Calculated properties

| crystal | symmetry | case | functional | remark | result |
|---|---|---|---|---|---|
| TiPdTe4 | P-3m1 | neutral Ti-on-Pd antisite, 24-atom cell | HSE | - | density of electronic states g(E) within roughly 0.4 eV on either side of the Fermi level 0.411 states/eV per atom |
| RbYTl<sub>2</sub>Cl<sub>6</sub> (rubidium yttrium thallium chloride) | R3, no. 146 | neutral Cl monovacancy (VCl) (site 2 of 2), 30 atoms per supercell | HSE | - | calculated largest eigenvalue gap in the neighborhood of the Fermi level 3.865 eV; calculated highest occupied to lowest unoccupied eigenvalue gap 0.615 eV; total spin magnetic moment of the cell 1 Bohr magnetons; highest spin magnetic moment among all atomic sites 0.210 Bohr magnetons |
| V2Cu3Au | Pm | - | PET-OMat-S (machine-learned potential) | - | K<sub>0</sub> 147 GPa |
| La<sub>2</sub>HfO<sub>5</sub> (lanthanum hafnium oxide) | Cmcm, no. 63 | Zr-for-La substitution (ZrLa), 1-in-8 replacement | HISS | - | calculated largest eigenvalue gap in the neighborhood of the Fermi level 4.665 eV; calculated highest occupied to lowest unoccupied eigenvalue gap 0.855 eV; total spin magnetic moment of the cell 1 Bohr magnetons; highest spin magnetic moment among all atomic sites 0.031 Bohr magnetons |
| intermetallic V<sub>3</sub>W(110) slab | Fm-3m, no. 225 | film thickness 8.5 Å | HISS | doubtful: it includes the strain energy of another functional's geometry | surface energy 3.01 J/m^2 |
| intermetallic CoAgAl<sub>2</sub> | P-3m1, no. 164 | - | PBEsol+SOC | - | density of electronic states g(E) within roughly 0.2 eV on either side of the Fermi level 0.488 states/eV per atom; highest spin magnetic moment among all atomic sites 0.727 Bohr magnetons; magnitude of the largest atomic orbital magnetic moment 0.024 Bohr magnetons |
| intermetallic LaNiCuGa(11-20) slab | R3m, no. 160 | film thickness 10.5 Å | r²SCAN | - | density of electronic states g(E) within roughly 0.2 eV on either side of the Fermi level 0.764 states/eV per atom |
| MnVSe<sub>3</sub> (manganese vanadium selenide) | Pm, no. 6 | neutral Se monovacancy (v<sub>Se</sub>) (next to 3 Mn and 1 V), 30 atoms per supercell | HSE | doubtful: the cells may be in different spin or electronic states, so their differences needn't come from the stated change | total spin magnetic moment of the cell 0.005 Bohr magnetons |
| SnSi<sub>7</sub>C<sub>8</sub> | C2, no. 5 | N-for-C substitution (NC) (site 1 of 4), 1-in-24 replacement | r²SCAN | - | unit-cell parameter a 9.908 Å; b 4.436 Å; c 8.846 Å; ⟨d⟩ from the doped site to its 4 NNs 1.933 Å; volumetric strain based on volume per atom -0.528 % |
| Hf<sub>3</sub>TiSe<sub>8</sub> (hafnium titanium selenide) | P1, no. 1 | - | r²SCAN | - | orientationally averaged effective hole mass (harmonic average) 0.295 m_0; HfSe<sub>2</sub>–TiSe<sub>2</sub> mixing energy (Pca21 endmembers as reference) 8.127 meV atom⁻¹ |
| Zn4SSe3 | P3m1 | (11-20) surface, 9.8 Å film | SCAN+rVV10 | - | calculated minimum direct band gap 2.468 eV |
| GdZnPO(11-20) slab | R-3m, no. 166 | film thickness 7.8 Å | HSE | - | net spin moment 1.75 Bohr magnetons per atom |
| Cs<sub>2</sub>ThIBr<sub>5</sub> | I4mm, no. 107 | - | r²SCAN | - | E<sub>f</sub> -2.16 eV/atom |
| intermetallic MgScZr | P4/nmm, no. 129 | neutral interstitial O (O<sub>i</sub>), vs. pure elements, 24 atoms/cell | SCAN | doubtful: it includes the strain energy of another functional's geometry | E<sub>f</sub> -6.03 eV |
| intermetallic V<sub>2</sub>Ru(0001) slab | P-3m1, no. 164 | film thickness 13.3 Å | r²SCAN | - | work function 3.97 eV |
| intermetallic Y<sub>4</sub>Co<sub>4</sub>Ga(010) slab | C2/m, no. 12 | film thickness 4.0 Å | HISS | - | work function 3.08 eV |
| intermetallic Ba<sub>6</sub>NiCu | P-31c, no. 163 | - | HSE | - | density of electronic states g(E) within roughly 0.4 eV on either side of the Fermi level 0.790 states/eV per atom |
| MnCoO4 | C2/m | sheet, 2 layers | PBEsol+DMFT | - | calculated band gap E<sub>g</sub> 0.23 eV |
| GdPdSb<sub>2</sub> (gadolinium palladium antimonide) | P4/nmm, no. 129 | (101) slab, film thickness 8.0 Å | HSE | doubtful: it includes the strain energy of another functional's geometry | surface energy 0.82 J/m^2 |
| Hf3Se4 | C2/m | (010) surface, 8.9 Å film | HISS | - | work function 3.91 eV |
| ZrTaSi (zirconium tantalum silicide) | P4/nmm, no. 129 | neutral Zr monovacancy (VZr), 24 atoms per supercell | HSE | - | density of electronic states g(E) within roughly 0.4 eV on either side of the Fermi level 0.444 states/eV per atom |
| Ti<sub>3</sub>Mo<sub>4</sub>RuN<sub>8</sub> (titanium molybdenum ruthenium nitride) | Cm, no. 8 | neutral N monovacancy (VN) (site 6 of 8), 32 atoms per supercell | r²SCAN | - | avg. 1NN radial relaxation around the defect (+ outward, − inward) -0.024 Å; maximum host-atom displacement 0.071 Å |
| intermetallic SrMgAu<sub>2</sub>Ga<sub>2</sub> | P-3m1, no. 164 | Sn-for-Mg substitution (SnMg), 1-in-9 replacement | N12 | doubtful: it includes the strain energy of another functional's geometry | ΔE<sub>sub</sub> 0.68 eV |
| InAl<sub>2</sub>B<sub>2</sub>As<sub>5</sub> | Cm, no. 8 | - | SevenNet-0+D3(BJ) (machine-learned potential) | - | lowest q = 0 optical phonon frequency ν<sub>opt</sub> (minus sign if imaginary) 44.31 1/cm |